Computed values

We ran r²SCAN+rVV10 on the clean Cu(100) surface after uptake of 7.9 I atoms/nm² (1.01 nm² surface cell) (remark: a rebuilt layer, which a real surface needn't reach; from a provisional projection) and found that its ⟨ICOHP⟩ of I–Cu bonds, added I bound to 2 Cu is -1.31 eV and its ICOBI bond index of the I–Cu bonds, averaged over added I with Cu coordination number 2 is 0.22.